First-principles data

tetragonal Mg$_4$Zn$_3$O$_7$ (I4/mmm), -1.5% isotropic strain within the (001) plane / rigid-ion Morse (force field) / E(ε) − E(0): 4.710 meV/atom / average of the two in-plane principal stresses (tension taken as positive): -5.610 GPa
rhombohedral Sb$_2$Se$_2$Te (R$\bar{3}$m), strained +1.5% in shear between [11$\bar{2}$0] and [0001] / r²SCAN+D3(BJ) / E(ε) − E(0): 0.441 meV/atom / shear stress component: 0.336 GPa
Ag2CdSnS4 (Pm), +3% uniaxial strain along [100] / PET-OMat-S (machine-learned potential) / E(ε) − E(0): 3.928 meV/atom / σ$_{uniaxial}$ (tensile > 0): 1.685 GPa
arsenopyrite-type FeAsTe, ε_[010] = -3%, uniaxial / DFT-LDA / E(ε) − E(0): 15.95 meV/atom / σ$_{uniaxial}$ (tensile > 0): -10.03 GPa
A15 Nb$_3$Ge (Pm$\bar{3}$n), ε_[110] = +1.5%, uniaxial / SevenNet-l3i5 (machine-learned potential) / E(ε) − E(0): 2.090 meV/atom / σ$_{uniaxial}$ (tensile > 0): 2.550 GPa
tetragonal MgS (P4$_2$/mnm), +2% isotropic strain within the (110) plane / r2SCAN meta-GGA / E(ε) − E(0): 5.649 meV/atom / average of the two in-plane principal stresses (tension taken as positive): 1.931 GPa
monoclinic TaNbPt$_2$Pd$_8$ (C2/m), ε_[100] = +4.5%, uniaxial / CHGNet 0.3.0 (machine-learned potential) / E(ε) − E(0): 5.320 meV/atom / σ$_{uniaxial}$ (tensile > 0): 2.422 GPa
L10 AuCu (P4/mmm), ε_[100] = +1%, uniaxial / HSE06 hybrid DFT (remark: doubtful) / E(ε) − E(0): 0.860 meV/atom
tetragonal InAl$_2$P$_3$ (I$\bar{4}$m2), +3% axial strain along [001] at fixed cross-section / DFT (PBEsol) / E(ε) − E(0): 6.827 meV/atom / σ$_{uniaxial}$ (tensile > 0): 3.322 GPa
monoclinic Cu$_2$ZnSiS$_2$Te$_2$ (C2), -1.5% isotropic strain within the (001) plane / r²SCAN+D4+SOC / E(ε) − E(0): 3.419 meV/atom / average of the two in-plane principal stresses (tension taken as positive): -1.712 GPa
rhombohedral PbSnTe$_2$ (R3m), ε_[1$\bar{1}$00] = -2.4%, uniaxial / optB88-vdW / E(ε) − E(0): 2.236 meV/atom / σ$_{uniaxial}$ (tensile > 0): -0.835 GPa
monoclinic AlB$_3$P$_4$ (Cm), +0.8% isotropic strain within the (010) plane / AM05 / E(ε) − E(0): 1.815 meV/atom / average of the two in-plane principal stresses (tension taken as positive): 2.614 GPa
trigonal B$_4$N$_2$PAs (P3m1), strained +1.5% in shear between [11$\bar{2}$0] and [0001] / GFN1-xTB (tight binding) / E(ε) − E(0): 0.869 meV/atom / shear stress component: 1.974 GPa
triclinic Sb$_2$SnSe$_5$ (P1), -2.4% isotropic strain within the (001) plane / r²SCAN+D3(BJ) / E(ε) − E(0): 2.490 meV/atom / average of the two in-plane principal stresses (tension taken as positive): -0.511 GPa
monoclinic ordered Al$_{1.5}$Ga$_{0.5}$O$_3$ (Pc), ε_[010] = +1%, uniaxial / PET-OMat-S (machine-learned potential) / E(ε) − E(0): 0.936 meV/atom / σ$_{uniaxial}$ (tensile > 0): 3.341 GPa
tetragonal ordered Ga$_{0.75}$Al$_{0.25}$P (P$\bar{4}$m2), +1.5% biaxial strain parallel to (001), zero out-of-plane strain / BEEF-vdW / E(ε) − E(0): 4.492 meV/atom / average of the two in-plane principal stresses (tension taken as positive): 2.492 GPa
KNa2ZnH5 (Immm), -0.5% biaxial strain in the (001) plane / DFT (PBEsol) / E(ε) − E(0): 0.143 meV/atom / average of the two in-plane principal stresses (tension taken as positive): -0.363 GPa
rhombohedral BaTiO$_3$, -1.6% isotropic strain within the (11$\bar{2}$0) plane / TPSS / E(ε) − E(0): 8.098 meV/atom / average of the two in-plane principal stresses (tension taken as positive): -6.050 GPa
CaGe4O9 (C2), +1% biaxial strain in the (010) plane, other dimensions held / DFT-LDA / E(ε) − E(0): 2.327 meV/atom / average of the two in-plane principal stresses (tension taken as positive): 3.135 GPa
tetragonal LaTaO$_4$ (I4$_1$/a), +1.2% isotropic strain within the (001) plane / PET-OMat-S (machine-learned potential) / E(ε) − E(0): 2.907 meV/atom / average of the two in-plane principal stresses (tension taken as positive): 2.644 GPa
rhombohedral CdPbF$_6$ (R$\bar{3}$), +3% isotropic strain within the (0001) plane / DFT (PBEsol) / E(ε) − E(0): 0.850 meV/atom / average of the two in-plane principal stresses (tension taken as positive): 0.277 GPa
tetragonal Ga$_4$As$_2$BiP (I$\bar{4}$), +1.6% biaxial strain parallel to (110), zero out-of-plane strain / AM05 / E(ε) − E(0): 5.549 meV/atom / average of the two in-plane principal stresses (tension taken as positive): 2.173 GPa
WZ InP, +1.5% axial strain along [1$\bar{1}$00] at fixed cross-section / Vashishta (force field) / E(ε) − E(0): 1.874 meV/atom / σ$_{uniaxial}$ (tensile > 0): 1.534 GPa
monoclinic Sr$_4$ZnCdBi$_4$ (Cm), +3.6% isotropic strain within the (001) plane / MACE-MPA-0 (machine-learned potential) / E(ε) − E(0): 13.68 meV/atom / average of the two in-plane principal stresses (tension taken as positive): 1.878 GPa
trigonal In$_4$N$_2$PSb (P3m1), -1% isotropic strain within the (0001) plane / GAM (remark: doubtful) / E(ε) − E(0): 1.360 meV/atom
half-Heusler ZrNiGe (F$\bar{4}$3m), -1.5% isotropic strain within the (001) plane / DFT (PBEsol) / E(ε) − E(0): 7.244 meV/atom / average of the two in-plane principal stresses (tension taken as positive): -4.708 GPa
KRbLaYTe4 (P2/m), +0.8% biaxial strain in the (001) plane / SOGGA / E(ε) − E(0): 0.725 meV/atom / average of the two in-plane principal stresses (tension taken as positive): 0.411 GPa
hexagonal Mg$_3$N$_2$ (P6$_3$/mmc), -0.75% isotropic strain within the (0001) plane / DFT-LDA / E(ε) − E(0): 1.490 meV/atom / average of the two in-plane principal stresses (tension taken as positive): -2.373 GPa
tetragonal KMg$_4$SbBi$_2$ (P4/mmm), +2.4% axial strain along [001] at fixed cross-section / TM / E(ε) − E(0): 2.058 meV/atom / σ$_{uniaxial}$ (tensile > 0): 0.921 GPa
beta-HfMo2O8 (C2/c), -2% biaxial strain in the (001) plane / DFT (PBEsol) / E(ε) − E(0): 6.849 meV/atom / average of the two in-plane principal stresses (tension taken as positive): -4.447 GPa
Hg2STe (P-4m2), +3% biaxial strain in the (001) plane, other dimensions held / SCAN+rVV10 / E(ε) − E(0): 17.45 meV/atom / average of the two in-plane principal stresses (tension taken as positive): 2.859 GPa
orthorhombic In$_4$AlPAs$_4$ (Imm2), +3% axial strain along [100] at fixed cross-section / DFT (PBEsol) / E(ε) − E(0): 7.584 meV/atom / σ$_{uniaxial}$ (tensile > 0): 2.967 GPa